DFT results

tetragonal HfNi2Al5 (space group I4/mmm), -4.5% biaxial strain in the (001) plane, other dimensions held
functional: HSE
calculated E_gap: 0.00 eV